DFT results

Calculations on a film of AlB2-type YSi2 (11-20) on chalcopyrite CuAlTe2 (110), lattice match 2 with r²SCAN+rVV10 (remark: this method failed a lab check: work of separation) yield an interfacial work of separation of 0.669 J m⁻².